| Compound | Space group | System | Theory | Result |
|---|---|---|---|---|
| B2 ZnEr | - | uniaxially strained by +2% along [110] | DFT (PBEsol) | density of states within about 0.2 eV of the Fermi level 2.392 states/eV per atom; mean Fermi velocity 1.232 10⁵ m/s; spin polarisation near the Fermi level -75.03 %; largest spin moment on one atom 2.435 μB; energy relative to the unstrained cell 2.353 meV/atom; uniaxial stress, positive in tension 1.831 GPa |
| Zr2CN | R-3m | +2% biaxial strain in the (0001) plane | PET-OMat-S (machine-learned potential) | volume 13.0 Å³ per atom |
| monoclinic Sn2HfN4 | Pm | using the GeSn2N4 cell parameters | DFT (PBE) | mean distance to the nearest neighbour 2.022 Å; mean distance from the Hf site to its 4 nearest neighbours 2.022 Å |
| trigonal ordered GaTe0.75Se0.25 | P3m1 | (0001) in-plane biaxial strain of +1.5% | PBE+D3(BJ) | lattice constant a 4.067 Å; lattice constant c 16.31 Å; density 5.266 g/cm³; mean distance to the nearest neighbour 2.551 Å; shortest distance from Te to its first shell of neighbours 2.674 Å; longest distance from Te to its first shell of neighbours 2.678 Å |